Calculated properties

bare GaN(10-10), C atom (in CH3; bonded to 3 H, and to Ga of the surface) of reacted Pt(MeCp)Me3 (split into C8H13Pt (on Ga and N) and CH3 (on Ga)), coverage 1.01 per nm² by HSE06 ΔSCF on r²SCAN+rVV10 geometries (remark: not checked against measurements; other products may be lower) → core-level C 1s binding-energy shift (relative to C bonded to 3 H and Pt in gaseous Pt(MeCp)Me3) -0.88 eV